At the ωB97M-V/SMD//B3LYP-D4 level, the second intermediate in the aqueous cleavage of the Hf-O bond of Hf(OH)3-OZr(OH)3 (a cluster model of doped or mixed HfO2) by F⁻ (3 further explicit waters, etchant at 1 mol/L, a path on which the metal first binds the new group; at this point: with the bond whole and a new group other than water on the metal) shows a Wiberg bond order between the central Hf and the leaving O of 0.46, an IAO atomic charge at the Hf centre of 1.73 e, a partial charge on the leaving oxygen from intrinsic atomic orbital analysis of -0.83 e and a Hf-F Wiberg bond order (new bond) of 0.55.

At the r2SCAN with semicore states level, a Ga atom (bonded to 4 O at 1.83 to 1.91 Å) in amorphous InGaZnO4 of low density (5.24 g/cm³) (defect-free, quenched sample 1) (remark: such values missed their lab check; a learned potential made the glass) shows a ⁷¹Ga quadrupolar coupling constant C_Q of -12.4 MHz.

At the scalar-relativistic MP2 level, an isolated pair of neutral Mo and Ag atoms (lowest electronic state found, spin-unrestricted) (remark: unlike r2SCAN's) shows a net number of unpaired electrons at 0.7 Å of 5, a net number of unpaired electrons at 0.9 Å of 5, a net number of unpaired electrons at 1.2 Å of 1, a net number of unpaired electrons at 1.3 Å of 1 and a net number of unpaired electrons at 1.4 Å of 1.

At the r2SCAN-D4//ωB97X-D3(BJ) level, the gas-phase dissociative ionization e⁻ + GeH2(thf) → GeH(thf)⁺ + H + 2 e⁻ (thf: tetrahydrofuran) (remark: not checked against measurements) shows a thermodynamic threshold energy at 0 K of 8.87 eV.

At the PBE0-D3(BJ)//ωB97X-D3(BJ) level, the gas-phase dissociation ZrCpBr2 → ZrCpBr + Br (remark: not checked against measurements) shows a bond dissociation energy at 0 K of 4.42 eV.

According to harmonic transition-state theory on rev-vdW-DF2, the reaction CHC* → CH* + C* on Si-terminated tetragonal WSi2(112) (remark: this method missed its lab check on barriers; a much lower path may exist) has a log10 of the rate constant of the forward reaction in s⁻¹ at 200 °C of -7.7, a log10 of the rate constant of the forward reaction in s⁻¹ at 300 °C of -4.0 and a log10 of the rate constant of the forward reaction in s⁻¹ at 400 °C of -1.4.

At the scalar-relativistic r2SCAN level, a free pair of neutral copper and cadmium atoms (putative electronic ground state) shows a highest occupied molecular orbital (HOMO) energy at r = 1.3 Å of -3.68 eV, a highest occupied molecular orbital (HOMO) energy at r = 1.4 Å of -3.78 eV, a highest occupied molecular orbital (HOMO) energy at r = 1.5 Å of -3.87 eV, a highest occupied molecular orbital (HOMO) energy at r = 1.6 Å of -3.95 eV, a highest occupied molecular orbital (HOMO) energy at r = 1.8 Å of -4.11 eV and a highest occupied molecular orbital (HOMO) energy at r = 2 Å of -4.23 eV.

At the TASK on r2SCAN+rVV10 geometries level, 2H-WSe2 (P63/mmc) doped on the W site to Nb/(Nb + W) = 12.5% (2.0×10²¹ cm⁻³) (neutral dopants periodically arranged in the layered bulk, cell fixed to the undoped r2SCAN+rVV10 one, spin-orbit interaction omitted) (remark: the same calculation in HSE06 missed its lab check; the sampled k-points may miss some valleys) shows a hole optical mass of 0.895 mₑ and an unscreened plasma energy ħω_p of 1.76 eV.

At the HSE06 ΔSCF on r2SCAN+rVV10 geometries level, an O atom (in C8H11O2Si; bonded to C and Si; one of 2 alike) of the adsorbed product of the step Si-H* + SiPh(OMe)3 → Si-SiPh(OMe)2* + MeOH on H/Si(100)-(2×1) (1 ML, one H per dimer atom) (adsorbed at an areal density of 0.85/nm²) (remark: not checked against measurements; the product may have lower forms) shows a core-level O 1s binding-energy shift (relative to O bonded to C and Si in gaseous SiPh(OMe)3) of -1.07 eV.

According to optB88-vdW//r2SCAN+rVV10, the reaction O-[C4H12NSi]* + Mo(NtBu)2(NMe2)2 → O-Mo(NtBu)2(NMe2)* + [C4H12NSi]NMe2 (Mo(NtBu)2(NMe2)2 = bis(tert-butylimido)bis(dimethylamido)molybdenum) at a full inhibitor layer of bis(dimethylamino)dimethylsilane (bound by SiMe2(NMe2)2 + H* → SiC4H12N* + C2H7N; 2.1 per nm²) on amorphous SiO2 with 4.1 OH per nm² (1.45 nm² cell) (remark: not checked against measurements; one patch of a glass that a learned potential made; the slab has a lower form) has a final-state energy with products adsorbed, relative to reactants at infinite separation of 0.20 eV and a net reaction energy with reactants and products at infinite separation of 0.05 eV.

According to LC-ωPBE-D3(BJ)/SMD//B3LYP-D4 with no outer waters, the aqueous equilibrium [Ni(H2O)6]²⁺ + C2H4O7P2⁴⁻ ⇌ [Ni(C2H4O7P2)(H2O)4]²⁻ + 2 H2O (ligand, in any protonation state: 1-hydroxyethane-1,1-diphosphonate) (remark: the same calculation in ωB97M-V/SMD missed its lab check; the method's mean absolute error on like measurements is 8.8 log units) has a log10 of the stability constant at 25 °C of 30.8.

According to scalar-relativistic r2SCAN, a free pair of neutral zirconium and cesium atoms (lowest electronic state found, unrestricted calculation) has a net number of unpaired electrons at 0.35 Å of 1, a net number of unpaired electrons at 0.4 Å of 1, a net number of unpaired electrons at 0.45 Å of 1, a net number of unpaired electrons at 0.5 Å of 5, a net number of unpaired electrons at 0.6 Å of 1 and a net number of unpaired electrons at 0.7 Å of 1.